hybrid DFT (HSE06) predicts that a (01-12)-oriented surface of alarsite (AlAsO4) (terminated by O over O, from the bulk band edges) has an ionization energy of 9.40 eV.
hybrid DFT (HSE06) predicts that SnFeF6(110) surface (space group #2) (terminated by F over 2 F, from the bulk band edges) has an ionization energy of 7.36 eV.